Formula  Functional  TS Al···C distance (bond cleavage) [angstrom]  Imaginary frequency of the transition state (magnitude, rigid slab) [cm-1]  net atomic Bader charges summed over the adsorbate in the transition state [e]  Change in forward activation energy on including zero-point energy [eV]
reaction AlCpI2* → AlI2* + (Cp)* on Al/Cu-terminated θ-CuAl2(101)  rev-vdW-DF2  3.62  33  -0.62  -0.02